Q: What does WC give for FrLi2AgS2 (francium lithium silver sulfide) (space group C2/m, #12) (remark: doubtful: it includes the strain energy of another functional's geometry)?
A: The energy of mixing from FrLi3S2 and FrAg3S2 in the P-3m1 structure is -21.62 meV/atom.